First-principles data

Calculations on a cadmium dopant on a copper site in cuprite (Cu2O) with r²SCAN with HSE06 band edges (remark: such peaks were too low in GaN; this method missed its lab check on levels) yield an emission peak energy for radiative hole capture in charge state 0 of 1.10 eV.

Calculations on mode I cleavage on (100) in tetragonal TiBaO3 (space group P4mm) (tetragonal perovskite structure, cut between atomic planes 1.99 Å apart, with Ti and O outermost on one side and Ba and O on the other) with r2SCAN meta-GGA (remark: in r2SCAN the structure is unstable, or nearly so, even before it's strained) yield a decohesion energy without relaxation at a separation of 1.4 Å beyond the equilibrium interplanar spacing of 1.899 J/m^2, a decohesion energy without relaxation at a separation of 1.9 Å beyond the equilibrium interplanar spacing of 2.199 J/m^2, a decohesion energy without relaxation at a separation of 2.6 Å beyond the equilibrium interplanar spacing of 2.388 J/m^2 and a decohesion energy without relaxation at a separation of 3.6 Å beyond the equilibrium interplanar spacing of 2.476 J/m^2.

With RPBE, we obtain for 28.6 O atoms per nm² between two CsCl-type RuAl(110) crystals (layers listed bottom to top, close-packed directions aligned) (remark: the same calculation in r2SCAN missed its lab check; an idealized interface; the parted faces rebuild; a lower structure may exist) a work of separation at the weakest cut of 1.64 J/m^2.

Calculations on wurtzite Al0.67Sc0.33N containing 16.7 at.% gallium relative to total cations ((0001) film, +2% biaxial strain, one Al24Sc16Ga8N48 SQS) with DFT (PBEsol) (remark: the same calculation in r2SCAN+rVV10 missed its lab check) yield a square of the thickness-mode electromechanical coupling factor k_t of 32.7 %.